Calculated properties

Compound & Space group & Theory & d ln M/d ln V & Modulus of hydrostatic compression [GPa] \\
\hline
tetragonal Mn3Rh & I4/mmm & r²SCAN & 0.64 & 120 \\
cubic GdCu4Ag & F-43m & r²SCAN & 0.05 & 117 \\
tetragonal Sr5In2Ge & I4/mcm & r²SCAN & -0.31 & 25.6 \\
tetragonal Ag3Cu2F7 & I4/mmm & r²SCAN & 0.16 & 83.9 \\